{"formula": "Sc4C2SbAs", "sg": "P-6m2", "case": "-1% biaxial strain in the (11-20) plane", "xc": "r2SCAN meta-GGA", "lattice constant a [Å]": 3.411, "lattice constant c [Å]": 13.45, "density [g/cm³]": 4.859, "mean distance to the nearest neighbour [Å]": 2.450, "shortest distance from As to its first shell of neighbours [Å]": 2.768, "longest distance from As to its first shell of neighbours [Å]": 2.782}
{"formula": "barium tantalum selenide (Ba3TaSe6)", "sg": "C2/m", "xc": "DFT (PBEsol)", "formation energy [eV/atom]": -1.3}
{"formula": "ordered Ta0.5Nb0.5ZrSe3Te", "sg": "P3m1", "xc": "HSE06 hybrid DFT", "density of states within about 0.4 eV of the Fermi level [states/eV per atom]": 0.352}
{"formula": "Hf4C2AsS", "sg": "P-6m2", "xc": "r2SCAN meta-GGA", "volume [Å³/atom]": 15}
{"formula": "strontium rhodium cobalt silicide (Sr2RhCoSi2)", "sg": "P-4m2", "case": "+1.2% biaxial strain in the (001) plane", "xc": "DFT (PBEsol)", "volume [Å³/atom]": 23}
{"formula": "BaCaSbH", "sg": "P63mc", "xc": "HSE06 hybrid DFT", "calculated band gap [eV]": 2.3}
{"formula": "Fe-Co compound Fe3Co2", "sg": "P-3m1", "case": "-4.5% biaxial strain in the (0001) plane", "xc": "DFT (PBEsol)", "magnetic moment [μB/atom]": 2.2}
{"formula": "Sr-Ga compound SrGa2", "sg": "P6/mmm", "case": "+4.5% uniaxial strain along [1-100]", "xc": "PBEsol+D3(BJ)", "lowest optical phonon at the zone centre (negative if imaginary) [cm⁻¹]": 71.78}
{"formula": "Ag3PSe4", "sg": "Pmn21", "xc": "HSE06 hybrid DFT", "remark": "doubtful: this method may have relaxed the cell to another structure than the given one", "volume [Å³/atom]": 25}
{"formula": "h-ZrRuP", "sg": "P-62m", "case": "-1% biaxial strain in the (11-20) plane", "xc": "PET-OMAD-S (machine-learned potential)", "volume [Å³/atom]": 15}
{"formula": "Ba5TaSb3O15", "sg": "P3m1", "xc": "TASK", "calculated band gap [eV]": 2.1}
{"formula": "SnH2F2", "sg": "C2/c", "xc": "G0W0+BSE", "binding energy of the lowest direct exciton [eV]": 0.890, "energy of the lowest bright exciton [eV]": 7.604, "refractive index at 589 nm with excitons": 1.699}
{"formula": "Rh-Pt-Ni compound Rh3Pt2Ni", "sg": "C2/m", "xc": "DFT (PBEsol)", "remark": "without LO-TO splitting", "highest zone-center phonon [cm-1]": 252}
{"formula": "Cu-Pt-Ag compound CuPt4Ag3", "sg": "P3m1", "xc": "MACE-MPA-0 (machine-learned potential)", "volume [Å³/atom]": 16}
{"formula": "ordered In0.5Ga0.5Se0.5Te0.5", "sg": "P-6m2", "xc": "MACE-MPA-0+D3(BJ) (machine-learned potential)", "bulk modulus [GPa]": 27}
{"formula": "ordered BeSn0.5Ge0.5P0.5As1.5", "sg": "P1", "case": "on the lattice of Be2SnPbPAs3", "xc": "HSE06 hybrid DFT", "calculated smallest direct gap [eV]": 1.702}